DFT results

1. tetragonal Y2AgGa9 [P4/mmm]: LDA density of states within about 0.4 eV of the Fermi level 0.310 states/eV per atom
2. tetragonal Ca2Au3InAl4 [P-4m2], neutral indium-on-calcium antisite, 30-atom supercell: rMS-RPBEl density of states within about 0.4 eV of the Fermi level 0.404 states/eV per atom
3. monoclinic InGa5AlAs7 [Cm], substitutional sulfur on the arsenic site (site 7 of 7), sublattice concentration 1/21: HSE06 (remark: doubtful: it includes the strain energy of another functional's geometry) substitution energy 0.89 eV
4. monoclinic Ca6NiRhCu2 [Pm]: r2SCAN theoretical band gap 0.00 eV
5. 2H-molybdenum(IV) selenide, substitutional gallium on the molybdenum site, sublattice concentration 1/8: vdW-DF-cx (remark: doubtful: the moment doesn't fit the electron count, so bands are partly filled on this k-mesh) theoretical widest gap near the Fermi level 0.525 eV, theoretical gap between filled and empty levels 0.000 eV [measured: MoSe2 (P63/mmc): band gap = 1.1 eV (n-type)]
6. Ti2Cr [I4/mmm], (101) surface, 11.6 Å film: PBEsol work function 3.50 eV
7. Cs2PbSn2Te4 [C2/m]: HSE03 theoretical band gap 0.97 eV
8. rhombohedral Rh3Zn [R-3m], substitutional gold on the zinc site (site 2 of 2), sublattice concentration 1/9: LDA density of states within about 0.4 eV of the Fermi level 1.250 states/eV per atom
9. ScBr3, Se substituting for Br in a sheet, 4.17% Se: HSE06 theoretical widest gap near the Fermi level 2.017 eV, theoretical gap between filled and empty levels 2.017 eV, net spin moment of the cell 1 μB, largest spin moment on one atom 0.659 μB
10. (100)-oriented tetragonal Tl2ZnSiTe4 surface [I-42m], 8.3 Å slab: r2SCAN electron affinity 4.57 eV
11. Ba2ZnReO6 [Fm-3m]: r2SCAN-L largest spin moment on one atom 0.751 μB
12. trigonal CsNa2Bi [P-3m1], neutral bismuth-site vacancy, 32-atom supercell, referenced to the pure elements: r2SCAN+SOC (remark: doubtful: it includes the strain energy of another functional's geometry) defect formation energy 3.01 eV
13. monoclinic Ba2Au6AgZn [C2/m]: LDA theoretical band gap 0.00 eV
14. monoclinic ScSbSeTe2 [C2/m], atomically thin sheet, 2L: r2SCAN+D3(BJ) cleavage energy 0.32 J/m²
15. monoclinic MgMn2Pd5 [C2/m]: r2SCAN lattice constant a 5.758 Å, lattice constant b 5.760 Å, lattice constant c 7.800 Å
16. rhombohedral Mg3Ni5O8 [R-3m], substitutional copper on the nickel site (site 1 of 3), sublattice concentration 1/10: vdW-DF2 (remark: not the ground state; doubtful: the moment doesn't fit the electron count, so bands are partly filled on this k-mesh) theoretical gap between filled and empty levels 0.000 eV
17. (100)-oriented tetragonal Pb5Se4Te surface [I4/mmm], 8.7 Å slab: BEEF-vdW electron affinity 3.94 eV
18. monoclinic CdHgSeTe [Cm]: Stillinger-Weber (force field) volume 30.9 Å³ per atom
19. orthorhombic Pd5CuSn2 [Pbam], neutral palladium-site vacancy (site 3 of 3), 32-atom supercell, referenced to the pure elements: HSE06 (remark: doubtful: it includes the strain energy of another functional's geometry) defect formation energy 1.60 eV
20. CaYAuGe [F-43m], (110) surface, 10.1 Å film: r2SCAN mean distance to the nearest neighbour 2.971 Å, distance between the film's outermost nuclei 8.113 Å, shortest distance between two atoms 2.918 Å
21. cubic dizinc titanate [Fd-3m], substitutional cadmium on the zinc site, sublattice concentration 1/8: HSE06 theoretical widest gap near the Fermi level 4.787 eV, theoretical gap between filled and empty levels 4.787 eV [measured: undoped Zn2TiO4 (cubic inverse spinel, Fd-3m): optical gap = 3.44 eV (direct Tauc plot, phase assigned within multiphase powder, diffuse reflectance Tauc plot)]
22. (100)-oriented monoclinic BaAg3Sb2 surface [C2/m], 7.9 Å slab: HISS work function 3.51 eV
23. antiperovskite tetramanganese nitride [Pm-3m], substitutional indium on the manganese site (12-fold site), sublattice concentration 1/32: AM05 (remark: doubtful: it includes the strain energy of another functional's geometry) substitution energy -1.63 eV
24. Pd5Au [C2/m], neutral Pd vacancy (site 3 of 3), 36-atom cell: SG4 density of states within about 0.4 eV of the Fermi level 1.584 states/eV per atom
25. orthorhombic CaAg2Sn2 [Fmmm]: r2SCAN density of states within about 0.4 eV of the Fermi level 0.364 states/eV per atom
26. Ag3Zn3Al [P63/m], (0001) surface, 8.9 Å film: HSE06 (remark: doubtful: it includes the strain energy of another functional's geometry) surface energy 0.82 J/m²
27. monoclinic Ag2H2OFI [P2_1], substitutional sulfur on the fluorine site, sublattice concentration 1/4: PBEsol net spin moment of the cell 1 μB, largest spin moment on one atom 0.223 μB
28. monoclinic HfO2 [P21/c], Cd substituting for Hf, 25% Cd: PBEsol+SOC net spin moment of the cell 1.997 μB, largest spin moment on one atom 0.417 μB, largest orbital moment on one atom, in size 0.011 μB
29. Co5Te6, (10-11)-cut slab, around 11 angstroms thick, outermost tellurium swapped out for selenium: r2SCAN work function 4.78 eV
30. RhAuIn4, (101)-cut slab, ~7 Å thick ({111} of the parent cubic lattice), outermost In replaced by Tl: HSE06 (remark: doubtful) density of states within about 0.2 eV of the Fermi level 0.422 states/eV per atom
31. (100)-oriented tetragonal Nb6WPd surface [I4/mmm], 11.4 Å slab: MACE-MPA-0 (machine-learned potential) surface energy 2.10 J/m²
32. cubic Ba4PbSn3O12 [Im-3m], substitutional chromium on the tin site, sublattice concentration 1/6: PBEsol+SOC net spin moment of the cell 1.962 μB, largest spin moment on one atom 1.896 μB, largest orbital moment on one atom, in size 0.234 μB